Simulation summary

Q: What does GGA-PBEsol give for orthorhombic Fe6Sn3SiGe2 (space group Immm)?
A: The mean bond length at the Si site for 8-fold coordination is 2.542 Å.